Formula & Symmetry & Case & Theory & Remark & Result \\
\hline
monoclinic Ga5Cu2Ag & #8 & - & rev-vdW-DF2 & - & average DOS within approximately ±0.2 eV of the Fermi level 0.296 states/eV per atom \\
trigonal Sc3Sb2Te & #164 & - & HSE06 hybrid DFT & without LO-TO splitting & highest phonon wavenumber at q = 0 (without LO–TO splitting) 223 cm^-1 \\
kesterite Cu2CdGeSe4 & I-4 & - & DFT (PBEsol) & - & E_f -0.30 eV atom⁻¹ \\
orthorhombic CuRu4Ta3 & #47 & -1% [001] uniaxial strain & DFT (PBEsol) & - & mean atomic volume 14.8 Å3/atom \\
tetragonal AuPdTa6 & #123 & - & PET-OMAD-S (machine-learned potential) & - & B0 196 GPa \\
orthorhombic Zn4S2SeTe & #39 & - & DFT (PBEsol) & doubtful: it relaxed to a cell whose proportions differ from the given one's by over 8% & E_f -0.64 eV atom⁻¹ \\
triclinic C14H12N2O4 & #2 & P = 1.5 GPa & rVV10 & without LO-TO splitting & highest phonon wavenumber at q = 0 (without LO–TO splitting) 3165 cm^-1 \\
Rh3NiGa2 & P-3m1 & -3% uniaxial strain along [1-100] & r2SCAN meta-GGA & - & net spin moment 0.29 μ_B/atom \\
triclinic VS3 & #2 & strained +1.5% in shear between [100] and [010] & HSE06+D3(BJ) & doubtful & calculated E_gap 1.44 eV \\
triclinic C6H4ClN3 & #2 & - & rVV10 & doubtful & electron effective mass m* 3.70 m₀ \\
tetragonal Ag2Pd5Sb & #139 & - & DFT-LDA & - & average DOS within approximately ±0.2 eV of the Fermi level 0.442 states/eV per atom \\
trigonal RaAs2O6 & #162 & - & HSE06 hybrid DFT & - & mean atomic volume 14.0 Å3/atom \\